Computed values

| formula | symmetry | case | theory | remark | ionization potential [eV] |
|---|---|---|---|---|---|
| cordierite (Al4Mg2O18Si5) | - | (111) slab, a half layer of O termination above MgO, from the bulk band edges | r2SCAN | - | 8.02 |
| (0001)-oriented rhombohedral Ag3NO3Se surface | #161 | a half layer of Ag termination above 3 O, from the bulk band edges | r2SCAN | - | 6.08 |
| In4Se3 | Pnnm | (010) surface, ending in InSe over In and Se, from the bulk band edges | r2SCAN+rVV10 | - | 4.78 |
| (11-20)-oriented hexagonal BO9Pr3W surface | #173 | Pr termination above Pr and 2 O, from the bulk band edges | r2SCAN | 4f levels left out | 5.29 |